Formula  Space group  System  Method  Result
alpha-quartz GeO<sub>2</sub>  -  H<sub>i</sub>-V<sub>O</sub> complex, charge +1, C1 symmetry, local vibrational mode: the highest of 4, mainly a stretch of O-H  DFT-r2SCAN  proportion of the vibrational mode's kinetic energy localised on the hydrogen of the defect 0.94; fraction of the mode's kinetic energy on one O atom 1.00 Å from the defect H atom 0.06; tilt of the defect H atom's oscillation direction away from the c-axis 89 degrees
zinc-blende GaAs  F-43m  Si on As's site next to Te on As's site, charge 0, Cs symmetry, local vibrational mode: the highest of 3  DFT-r2SCAN  proportion of the vibrational mode's kinetic energy localised on the silicon of the defect 0.79; fractional contribution to the mode kinetic energy from a Ga neighbour 2.35 Å away from the Si of the defect 0.11; fraction of the mode's kinetic energy on a Ga atom 2.37 Å from the defect's Si atom (larger fraction of 2 such atoms) 0.04; kinetic energy fraction of the mode localized on the smaller contributor of the 2 Ga neighbors at 2.37 Å from the defect Si 0.04; angle between ⟨100⟩ and the displacement of the defect Si atom 14 degrees
wurtzite GaN  P63mc  Mn on Ga's site next to interstitial Be, charge +2, Cs symmetry, local vibrational mode: the 3rd highest of 7, mostly of atoms other than the defect's Be, in a phonon gap  DFT-r2SCAN  fraction of the mode's kinetic energy on one N atom 1.64 Å from the defect Be atom 0.31; fraction of the mode's kinetic energy on an N atom 1.68 Å from the defect's Be (larger fraction of 2 such atoms) 0.22; mode kinetic energy fraction on N at 1.68 Å from the defect Be atom (lower value of 2 such neighbors) 0.17; proportion of the vibrational mode's kinetic energy localised on the beryllium of the defect 0.05
C  Fd-3m, #227  H<sub>i</sub>-Sn<sub>C</sub> complex, charge +1, nearly C3v symmetry, local vibrational mode: the 2nd highest of 2, a bend or wag of H across its bond to C, 2-fold degenerate  DFT-r2SCAN  fraction of the mode's kinetic energy on a nearby C atom (5th largest contribution among 5 such atoms) 0.04
c-In<sub>2</sub>O<sub>3</sub>  -  N<sub>O</sub>-Ge<sub>In</sub> complex, charge +3, C1 symmetry, local vibrational mode: the 2nd highest of 2, mainly a stretch of Ge-N  DFT-r2SCAN  proportion of the vibrational mode's kinetic energy localised on the nitrogen of the defect 0.79; fractional contribution to the mode kinetic energy from a Ge neighbour 1.87 Å away from the N of the defect 0.13; fraction of the mode's kinetic energy on one O atom 1.36 Å from the defect N atom 0.03; angle between ⟨100⟩ and the displacement of the defect N atom 18 degrees